Computed values

PBEsol on rescaled r2SCAN geometries gives the Cu-C pair (Cu on Rh's site and interstitial C) in Rh [Fm-3m] (108-site supercell) (remark: not checked against measurements; only an order of magnitude, with no vibrational entropy) a log₁₀ K$_{eq}$ for the pairing reaction X + Y ⇌ XY at 100 °C (dilute limit, concentrations normalized per host atom) of 3.0 and a log₁₀ K$_{eq}$ for the pairing reaction X + Y ⇌ XY at 400 °C (dilute limit, concentrations normalized per host atom) of 2.2.
r2SCAN ΔSCF on r2SCAN+rVV10 geometries gives a surface Zn atom (bonded to 3 S, and to O of the adsorbate; 0.3 Å below the adsorbate-free surface's top heavy atom; one of 2 alike) beside intact adsorbed MoO2Cl2 on bare zinc-blende ZnS(110) (coverage 0.82 per nm²) (remark: its lab check passed, but had no case like this) a XPS chemical shift of Zn 2p3/2 from the substrate component of -0.14 eV, an initial-state part of BE(Zn 2p3/2) − BE(substrate Zn 2p3/2) of -0.40 eV and a final-state relaxation term in BE(Zn 2p3/2) − BE(substrate Zn 2p3/2) of 0.26 eV.
r2SCAN+rVV10 predicts that the reaction Si-H + H2S → Si-SH + H2 of one molecule with one Si-H bond in amorphous Si:H at 10 at.% H concentration (cell composition H$_{12}$Si$_{108}$) (at one 1.49 Å bond picked as typical, with the attacked Si bonded to 1 H and 3 Si, and the leaving H to 1 Si, at the transition state) (remark: a learned potential made the glass; other bonds change too) has a wavenumber of the imaginary mode with the remaining glass immobilised of 446 cm⁻¹, a Si(attacked)–H(leaving) distance of 1.81 Å, a Si–S_mol distance at the attacked Si of 2.94 Å, a distance between the S of the molecule and the transferred H of 2.03 Å and a d(H_leaving–H_transferred) of 0.84 Å.
LAK on r2SCAN geometries gives an O atom (bonded to 3 Ga; 2.83 Å from the defect) at an O vacancy with one H 3.9 Å away (charge -1; as H on metal; the missing O was bonded to 1 In, 2 Ga and 1 Zn; the metals nearest to the vacant site are Zn at 1.5 Å, Ga at 1.8 Å, Ga at 2.1 Å, Zn at 2.6 Å and In at 3.6 Å) in amorphous mixed oxide of indium, gallium and zinc in the atomic proportions 2:3:1 (remark: such values missed their lab check; a learned potential made the glass; metals trap two of the electrons, and in HSE06 such forms are almost never as stable as charge +1) a ¹⁷O QCC (C_Q) of 4.78 MHz.
r2SCAN-D4//ωB97X-D3(BJ) gives a ligand-exchange intermediate for WBr5(g) + Al(CH3)2Cl(g) → WBr4Cl(g) + Al(CH3)2Br(g) (spin doublet, holding both the reactant bond and the product bond) (remark: not checked against measurements; strong spin-orbit coupling is left out) an enthalpy change from the free reactants at 298 K of -89.5 kJ/mol.
LAK on r2SCAN geometries gives an O atom (bonded to 1 Ga and 2 Zn at 1.81 to 2.04 Å) in a-InGaZnO$_4$ (cooling rate 3 K/ps) (melt-quench model no. 6, without defects) (remark: such values missed their lab check; a learned potential made the glass) a ¹⁷O QCC (C_Q) of -5.42 MHz.
rev-vdW-DF2 gives an ordered monolayer of the phosphonic acid C10H6F17O3P (R-PO(OH)2 → RPO3* + H2, R = 1H,1H,2H,2H-perfluorodecyl) on (0001) face of bare cobalt (3.81 molecules per square nanometre, with 2 in the computational cell) (remark: not checked against measurements) an average reaction energy per adsorbate (uncoated surface and gas as reference, negative = favourable) of -1.97 eV, a SAM formation energy per area vs the unfunctionalized surface and gas-phase precursor (favorable when negative) of -7.5 eV/nm² and a work function of the bare surface of 5.23 eV.
DD-PBE0 on HSE06 geometries predicts that F on O's site next to Lu on Hf's site in monoclinic HfO2 [P21/c] (charge -1, spin 1/2, on the O site with 3 Hf at a mean 2.08 Å, about C1 symmetry, nucleus: Hf with 7 O at 2.07 to 2.25 Å, 3.2 Å from the atom with the most spin) has a local spin population from Voronoi analysis of 0.164 electrons.
DD-r2SCAN predicts that B on C's site next to interstitial H in 4H-SiC [P63mc] (on the quasi-cubic site of C, net spin 1 μB at charge -1 and 0 μB at charge -2) (remark: one charge is never the lowest (negative U); the pair isn't bound at some charges) has a (-/2-) level relative to the valence band maximum of 2.40 eV and a (-/2-) level's depth below the conduction band minimum of 1.11 eV.
PBEsol ΔSCF on r2SCAN+rVV10 geometries predicts that an N atom (in C6H18HfN3; bonded to 2 C and Hf; one of 3 alike) of the adsorbed product of the step Ge-H* + Hf(NMe2)4 → Ge-Hf(NMe2)3* + HNMe2 on hydrogen-passivated Ge(111) surface with one H per outermost Ge atom (surface coverage 0.80 nm⁻²) (remark: not checked against measurements; the product may have lower forms) has a N 1s XPS chemical shift vs. N bonded to 2 C and one Hf in gaseous tetrakis(dimethylamido)hafnium of 0.06 eV.
r²SCAN gives Ru on the Al site in MgAl$_2$O$_4$ spinel [Fd$\bar{3}$m] (remark: the spin is unsure) a number of unpaired electrons per defect of charge +2 of 3, a number of unpaired electrons per defect of charge +1 of 2, a number of unpaired electrons per defect of charge 0 of 1, a number of unpaired electrons per defect of charge -1 of 0.0, a Ru local moment for q = +2 (PAW sphere) of 2.18 μB and a Ru local moment for q = +1 (PAW sphere) of 1.63 μB.
rev-vdW-DF2 gives AlI* on Al/Rh-terminated RhAl(110) precovered with 8.9 O*/nm² (slab cell with a surface area of 1.01 nm²) (remark: this method missed its lab check on clean surfaces; the surface itself rearranges; may include a further rebuilding of the surface) an E$_{ads}$ (negative if bound) of -4.08 eV and a shift in adsorption energy vs. the clean surface (positive if weaker) of -0.98 eV.